Simulation summary

crystal & symmetry & method & remark & result \\
\hline
LiMg & P4/mmm, #123 & r2SCAN & doubtful: the k-mesh, or the interpolation on it, may be too coarse & elastic constant C11 39.07 GPa; elastic constant C12 19.62 GPa; elastic constant C13 21.29 GPa; elastic constant C33 34.01 GPa \\
Ti & Im-3m & PBEsol & doubtful: the cell is unstable against strain in DFT & elastic constant C11 99.60 GPa; elastic constant C12 118.9 GPa; elastic constant C44 39.79 GPa \\
BN₅Sc₂Y₂ & I4/mmm, #139 & PET-OMAD-S (machine-learned potential) & - & elastic constant C11 275.2 GPa; elastic constant C12 57.88 GPa; elastic constant C13 78.72 GPa; elastic constant C33 405.6 GPa; elastic constant C44 -10.71 GPa \\
W & Fm-3m & PBE & doubtful: the cell is unstable against strain in DFT & elastic constant C11 68.40 GPa; elastic constant C12 395.4 GPa; elastic constant C44 -138.0 GPa \\